amorphous InGaZnO4 of low density (5.53 g/cm³), O atom (bonded to 1 In and 2 Ga at 1.80 to 2.17 Å), defect-free, quenched sample 5
functional: LAK on r²SCAN geometries
remark: such values missed their lab check; a learned potential made the glass
¹⁷O quadrupole coupling constant (C_Q): 4.73 MHz